Task: estimate the RPBE//rev-vdW-DF2 result for H2 adsorbed on Ru(0001) precovered with 1.3 cymene per nm² (1.59 nm² cell, cymene: p-cymene) (remark: the same calculation in rev-vdW-DF2 missed its lab check on clean surfaces; an adsorbed state may be short-lived; it may split as it lands; the clean surface's cell may differ in width).
Answer: change in adsorption energy relative to the clean surface (positive = weaker binding) 0.13 eV

Q: What does optB88-vdW//rev-vdW-DF2 give for SiH3Cl adsorbed on Ni/Si-terminated NiSi(111) precovered with 1.9 (Cp) per nm² (1.54 nm² cell) (remark: the same calculation in rev-vdW-DF2 missed its lab check on clean surfaces; an adsorbed state may be short-lived; the clean surface's cell may differ in width)?
A: The change in adsorption energy relative to the clean surface (positive = weaker binding) is -0.09 eV.

Q: What does rev-vdW-DF2 give for NH$_2$NH adsorbed on the Mo(110) surface precovered with 2.9 × 10^14 (CH$_3$)$_3$CN/cm² (A = 1.75 nm²) (remark: this method missed its lab check on clean surfaces; the clean surface's cell may differ in width)?
A: The change in adsorption energy relative to the clean surface (positive = weaker binding) is 0.39 eV.

Q: What does rev-vdW-DF2 give for Cp adsorbed on Al/Ni-terminated NiAl(110) precovered with 2.4 Ni(Cp) per nm² (1.64 nm² cell) (remark: this method missed its lab check on clean surfaces; the clean surface's cell may differ in width)?
A: The change in adsorption energy relative to the clean surface (positive = weaker binding) is 0.51 eV.

Q: What does optB88-vdW//rev-vdW-DF2 give for O$_2$ on Rh(111) with 9.9 preadsorbed O atoms per nm² (A = 1.01 nm²) (remark: the same calculation in rev-vdW-DF2 missed its lab check on clean surfaces; the layer rearranges into a higher form than its reference, and a lower one may exist; an adsorbed state may be short-lived; the search may have missed a lower arrangement of the layer)?
A: The change in adsorption energy relative to the clean surface (positive = weaker binding) is 1.30 eV.

Task: estimate the optB88-vdW//rev-vdW-DF2 result for Al(C$_2$H$_5$)$_3$ on C$_2$H$_5$-covered, Al-terminated θ-CuAl$_2$(001) (C$_2$H$_5$ coverage 4.1 nm⁻²) (A = 1.46 nm²) (remark: the same calculation in rev-vdW-DF2 missed its lab check on clean surfaces; the surface itself rearranges; it binds differently on the clean surface).
Answer: change in adsorption energy relative to the clean surface (positive = weaker binding) 0.43 eV

Task: estimate the RPBE//rev-vdW-DF2 result for SiHI$_2$ adsorbed on the silicon-terminated (112) face of tetragonal MoSi$_2$ already carrying 16.9 silicon adatoms per square nanometer (A = 1.24 nm²) (remark: the same calculation in rev-vdW-DF2 missed its lab check on clean surfaces; the surface itself rearranges; the layer rearranges into a lower form than its reference; an adsorbed state may be short-lived; the layer has a lower arrangement that the search missed).
Answer: change in adsorption energy relative to the clean surface (positive = weaker binding) 0.22 eV

Q: What does RPBE//rev-vdW-DF2 give for O2 adsorbed on Ir(111) precovered with 1.9 acac per nm² (1.61 nm² cell, acac: acetylacetonate) (remark: the same calculation in rev-vdW-DF2 missed its lab check on clean surfaces; an adsorbed state may be short-lived; the clean surface's cell may differ in width)?
A: The change in adsorption energy relative to the clean surface (positive = weaker binding) is -0.04 eV.

Task: estimate the optB88-vdW//rev-vdW-DF2 result for cyclo[CCHCHCHCH] adsorbed on Si-terminated C54-TiSi2(111) precovered with 8.8 Si per nm² (A = 1.36 nm²) (remark: the same calculation in rev-vdW-DF2 missed its lab check on clean surfaces; the surface itself rearranges).
Answer: change in adsorption energy relative to the clean surface (positive = weaker binding) 0.24 eV

Q: What does r²SCAN+rVV10//rev-vdW-DF2 give for SiH$_3$SiH$_2$ adsorbed on the Si-terminated (111) face of CoSi$_2$ after preadsorption of 3.6 CO species per nm² (A = 1.12 nm²) (remark: the same calculation in rev-vdW-DF2 missed its lab check on clean surfaces; a bond is so stretched that an adsorbate may be little more than its pieces)?
A: The change in adsorption energy relative to the clean surface (positive = weaker binding) is 0.95 eV.

Task: estimate the optB88-vdW//rev-vdW-DF2 result for AlH(CH3) adsorbed on Al-terminated RuAl(100) precovered with 16.7 O per nm² (1.07 nm² cell) (remark: the same calculation in rev-vdW-DF2 missed its lab check on clean surfaces; the surface itself rearranges; the layer rearranges into a lower form than its reference; an adsorbed state may be short-lived; it binds differently on the clean surface).
Answer: change in adsorption energy relative to the clean surface (positive = weaker binding) -2.88 eV